ωB97X-D3(BJ) run on gaseous RhCl(OH), name: chloro(hydroxo)rhodium finished: zero-point energy = 0.354 eV
ωB97X-D3(BJ) run on gaseous RuH(PF3)4⁻, singlet, anion of: hydridotetrakis(trifluorophosphine)ruthenium finished: zero-point energy = 1.346 eV
ωB97X-D3(BJ) run on gaseous TiCl2(OEt)⁻, triplet, anion of: dichloro(ethoxo)titanium finished: zero-point energy = 1.945 eV
ωB97X-D3(BJ) run on gaseous TeI2⁻, doublet, anion of: tellurium diiodide finished: zero-point energy = 0.020 eV
ωB97X-D3(BJ) run on gaseous YI3, name: yttrium triiodide finished: zero-point energy = 0.050 eV
ωB97X-D3(BJ) run on gaseous TiCp2Me, name: bis(cyclopentadienyl)(methyl)titanium finished: zero-point energy = 5.608 eV
ωB97X-D3(BJ) run on gaseous AlMe(SH)⁺, singlet, cation of: methyl(sulfanyl)aluminium finished: zero-point energy = 1.229 eV, lowest harmonic wavenumber = 55 cm-1, highest harmonic wavenumber = 3157 cm-1
ωB97X-D3(BJ) run on gaseous Zn(OAc), name: (acetato)zinc finished: zero-point energy = 1.390 eV, lowest harmonic wavenumber = 36 cm-1, highest harmonic wavenumber = 3196 cm-1
ωB97X-D3(BJ) run on gaseous V(O)Me2⁻, triplet, anion of: dimethyloxovanadium finished: zero-point energy = 1.901 eV
ωB97X-D3(BJ) run on gaseous Bi(vinyl)3⁺, doublet, cation of: trivinylbismuth finished: zero-point energy = 3.421 eV
ωB97X-D3(BJ) run on gaseous NbCl5(NH3)⁺, doublet, cation of: amminepentachloroniobium finished: zero-point energy = 1.274 eV
ωB97X-D3(BJ) run on gaseous HfH(NMe2)3⁺, doublet, cation of: tris(dimethylamido)hydridohafnium finished: zero-point energy = 6.833 eV
ωB97X-D3(BJ) run on gaseous ScOF, name: fluorooxoscandium finished: zero-point energy = 0.112 eV
ωB97X-D3(BJ) run on gaseous InBr3(OMe2)⁺, doublet, cation of: tribromo(dimethyl ether)indium finished: zero-point energy = 2.306 eV
ωB97X-D3(BJ) run on gaseous Fe(CO)4⁺, doublet, cation of: tetracarbonyliron (remark: a ground state's spin is unsure) finished: zero-point energy = 0.907 eV
ωB97X-D3(BJ) run on gaseous Pd(allyl)2, name: bis(allyl)palladium finished: zero-point energy = 3.873 eV
ωB97X-D3(BJ) run on gaseous RhCp(N2)⁻, doublet, anion of: (cyclopentadienyl)(dinitrogen)rhodium finished: zero-point energy = 2.443 eV
ωB97X-D3(BJ) run on gaseous CClBr2⁺, singlet, cation of: dibromochloromethyl radical finished: zero-point energy = 0.206 eV
ωB97X-D3(BJ) run on gaseous ZrF3(NMe2)⁺, doublet, cation of: (dimethylamido)trifluorozirconium finished: zero-point energy = 2.348 eV
ωB97X-D3(BJ) run on gaseous BiF⁻, doublet, anion of: bismuth monofluoride finished: zero-point energy = 0.027 eV, harmonic wavenumber = 443 cm-1
ωB97X-D3(BJ) run on gaseous Ti(CH2SiMe3)Cl3, name: trichloro(trimethylsilylmethyl)titanium finished: zero-point energy = 3.876 eV
ωB97X-D3(BJ) run on gaseous PbF3⁺, singlet, cation of: lead trifluoride finished: zero-point energy = 0.141 eV
ωB97X-D3(BJ) run on gaseous SiF3(hfac)⁻, doublet, anion of: trifluoro(hexafluoroacetylacetonato)silane finished: zero-point energy = 2.067 eV
ωB97X-D3(BJ) run on gaseous GaH3(SMe2)⁻, doublet, in loosely held pieces, anion of: (dimethyl sulfide)trihydridogallium (remark: the ion is at best metastable) finished: zero-point energy = 2.569 eV